r2SCAN on r2SCAN+rVV10 geometries predicts that a C atom (bonded to 3 H and C, and to Mo of the surface) of intact adsorbed Ta(NtBu)(NEt2)3 on pristine molybdenum (110) substrate (coverage = 0.65/nm2) has a Bader charge of C (ground state) of -0.12 e, a Bader charge of C (with the core hole, counting its charge) of -1.18 e and an adsorbate's gain of Bader electrons with the core hole (which overstates the charge transfer) of 0.60.